[r2SCAN+D3(BJ)] Au2BrI [P-421m], -0.5% uniaxial strain along [110]: mean transverse strain = 0.172 %
[r2SCAN+D3(BJ)] ZrTiSnS6 [P3m1, #156], under uniaxial strain of -1% in the [11-20] direction: mean transverse strain = 0.217 %
[r2SCAN meta-GGA] CaSn2 [P-3m1, #164], under uniaxial strain of +3% in the [11-20] direction: mean transverse strain = -1.077 %
[r2SCAN meta-GGA] beta-tin [I4_1/amd, #141], under uniaxial strain of +3% in the [110] direction: mean transverse strain = -0.892 %
[r2SCAN meta-GGA] Rh3Zn2Sb [P-3m1], +2% uniaxial strain along [11-20]: mean transverse strain = -0.648 %
[r2SCAN meta-GGA] ordered Ge0.25Si0.75C [P-4m2, #115], under uniaxial strain of -1.5% in the [001] direction: mean transverse strain = 0.384 %
[r2SCAN+D3(BJ)] CdI2-type hafnium diselenide, under uniaxial strain of +0.5% in the [0001] direction: mean transverse strain = -0.026 %
[r2SCAN meta-GGA] Ga3PAs2 [P3m1, #156], under uniaxial strain of +1.5% in the [0001] direction: mean transverse strain = -0.239 %